Computed values

| crystal | system | theory | remark | ¹⁷O NMR quadrupolar coupling parameter C_Q [MHz] |
|---|---|---|---|---|
| amorphous In-Ga mixed oxide with a molar In-to-Ga ratio of 3:1 | O atom (bonded to 3 In and 1 Ga at 1.85 to 2.22 Å), sample 3, generated by quenching, no defect introduced | HSE06 on r2SCAN geometries | such values missed their lab check; a learned potential made the glass | 1.93 |
| amorphous In-Ga-Zn oxide (In:Ga:Zn = 3:1:1) | O atom (bonded to 2 In and 1 Ga; 3.92 Å from the defect) at interstitial H (charge +1; as a hydroxyl; nearest metals In at 2.6 Å, In at 2.6 Å, In at 3.0 Å, Ga at 3.2 Å and In at 3.8 Å) | HSE06 on r2SCAN geometries | such values missed their lab check; a learned potential made the glass | 4.57 |
| amorphous In-Ga-Zn oxide (In:Ga:Zn = 4:2:3) | O atom (bonded to 2 In and 1 Ga at 1.83 to 2.18 Å), defect-free, quenched sample 5 | LAK on r2SCAN geometries | such values missed their lab check; a learned potential made the glass | 4.07 |
| underdense amorphous InGaZnO₄ of density 4.75 g/cm³ | O atom (bonded to 3 In; 2.96 Å from the defect) at interstitial H (charge -1; as a hydroxyl; nearest metals Zn at 2.3 Å, In at 2.6 Å, In at 2.7 Å, In at 2.8 Å and Ga at 2.9 Å) | HSE06 on r2SCAN geometries | such values missed their lab check; a learned potential made the glass; metals trap two of the electrons, and in HSE06 such forms are almost never as stable as charge +1; includes a lasting rearrangement of the glass | 5.42 |
| amorphous In-Ga-Zn-O (In:Ga:Zn = 2:1:1) | O atom (bonded to 3 In and 1 Ga; 3.05 Å from the defect) at an O vacancy holding one H (charge +1; as H on metal; the missing O was bonded to 1 In, 1 Ga and 1 Zn; nearest metals Ga at 1.8 Å, In at 2.3 Å, Zn at 2.6 Å, Ga at 3.3 Å and Zn at 3.5 Å) | HSE06 on r2SCAN geometries | such values missed their lab check; a learned potential made the glass | 2.98 |
| amorphous In-Ga-Zn oxide (In:Ga:Zn = 1:3:2) | O atom (bonded to 1 In, 1 Ga and 1 Zn at 1.82 to 2.08 Å), defect-free, quenched sample 5 | r2SCAN with semicore states | such values missed their lab check; a learned potential made the glass | 5.57 |
| amorphous In-Ga-Zn oxide (In:Ga:Zn = 3:2:1) | O atom (bonded to 2 Ga; 2.93 Å from the defect) at an O vacancy holding one H (charge -1; as H on metal; the missing O was bonded to 2 In, 1 Ga and 1 Zn; nearest metals Ga at 2.1 Å, In at 2.1 Å, Zn at 2.4 Å, In at 2.5 Å and In at 3.6 Å) | HSE06 on r2SCAN geometries | such values missed their lab check; a learned potential made the glass; metals trap two of the electrons, and in HSE06 such forms are almost never as stable as charge +1; includes a lasting rearrangement of the glass | 4.68 |
| amorphous In-Ga-Zn-O (In:Ga:Zn = 1:3:6) | O atom (bonded to 1 In, 1 Ga and 2 Zn; 2.52 Å from the defect) at an O vacancy holding two H (charge +2; as one H on metal and a hydroxyl; the missing O was bonded to 1 Ga and 3 Zn; nearest metals Ga at 1.7 Å, Zn at 2.0 Å, Zn at 2.1 Å, Zn at 2.4 Å and Ga at 3.3 Å) | HSE06 on r2SCAN geometries | such values missed their lab check; a learned potential made the glass; includes a lasting rearrangement of the glass | 4.01 |